Computed values

[r²SCAN] Lu2VPO8 (I-4m2) (remark: doubtful: it includes the strain energy of another functional's geometry): mixing enthalpy with respect to I41/amd LuPO4 and I41/amd LuVO4 = 7.985 meV per atom